First-principles data

1. InSe3 [P1], Sb on Se's site, site 1a at 0.98 0.73 0.35: hybrid DFT (HSE06) transition level above valence band (+1/-1) 0.67 eV, transition level below conduction band (+1/-1) 0.74 eV